K$_5$Na$_5$Ga$_2$O$_8$ in Pmc2$_1$, temperature: 300 by Boltzmann equation in r2SCAN => direction-averaged lattice contribution to the thermal conductivity at room temperature from Boltzmann transport theory at the r2SCAN level 0.94 W/m·K, lattice thermal conductivity along the least conductive direction at room temperature (BTE, r2SCAN) 0.81 W/m·K, κ$_L$,max/κ$_L$,min at room temperature (r2SCAN, BTE) 1.30, mean fractional phonon linewidth ⟨Γ/ω⟩ at room temperature from r²SCAN 5.2 %, proportion of the phonon thermal conductivity due to interband tunnelling at room temperature in r2SCAN 60 %
Mg$_2$Zn$_3$Ge$_4$As$_9$ in C2 by r²SCAN => ρ 4.77 g/cm^3, energy above the convex hull of competing phases 53 meV/atom, cohesive energy 2.99 eV atom⁻¹, density of states at the Fermi energy 0.23 per eV per atom
MoO3 in I4mm by r2SCAN+D4 => ρ 3.74 g/cm^3, energy above the convex hull of competing phases 122 meV/atom; vs experiment: MoO3 (Pnma): density = 4.69 g/cm³ (298 K)
TiGeO$_3$ in R$\bar{3}$ by an independent-particle absorption spectrum (r2SCAN, shifted to HSE06's gap) => birefringence Δn at 589 nm 0.217, real refractive index (589 nm) 2.42, calculated absorption onset offset E$_{onset}$ − E$_g$ 0.48 eV
NaAlGe in P4/nmm by r2SCAN+rVV10 => ρ 3.26 g/cm^3, energy above the convex hull of competing phases -120 meV/atom, cohesive energy 3.23 eV atom⁻¹, density of states at the Fermi energy 0.10 per eV per atom
elpasolite Rb2KGaF6 in Fm-3m by r2SCAN+rVV10 => net magnetic moment μ 0.0 μB per atom
CuZn$_5$ in Cmmm by r²SCAN => net magnetic moment μ 0.0 μB per atom
SrAl$_2$Se$_4$ in I422 by r2SCAN with independent particles and G0W0's gap, at long wavelengths => zero-frequency birefringence at the independent-particle level 0.089, independent-particle refractive index in the long-wavelength limit 2.18
CsSnVO$_4$ in P$\bar{3}$m1 by r2SCAN+rVV10 => net magnetic moment μ 0.0 μB per atom
Hg$_3$Ge in R$\bar{3}$m by PBE => formation energy per atom 0.1 eV atom⁻¹
CsCl-type TiZn by r²SCAN => formation energy per atom -0.2 eV atom⁻¹
Cs$_2$KBi in F$\bar{4}$3m by HSE06 => calculated band gap E$_g$ 0.9 eV
CsBrCl2 in R-3m by r2SCAN+rVV10 => ε(0) 7
CaCu$_2$Al$_2$ in I4/mmm by PBEsol => net magnetic moment μ 0.0 μB per atom
Hf$_3$Mo$_2$ReGe$_3$ in Amm2 by r²SCAN => ρ 12.41 g/cm^3, energy above the convex hull of competing phases 67 meV/atom, cohesive energy 6.03 eV atom⁻¹, density of states at the Fermi energy 0.82 per eV per atom
K2Lu3Zn5Ge5 in P3m1 by r²SCAN => formation energy per atom -0.5 eV atom⁻¹